DFT results

1. In on Ru's site in amorphous Ru50Zr50, mean over sites: RPBE on r2SCAN geometries (remark: not checked against measurements; a learned potential made the glass; some hops differ from the host atom's; sites were chosen for an easy hop of the host's atom) binding energy to a neighboring Ru vacancy (positive = attractive) 0.03 eV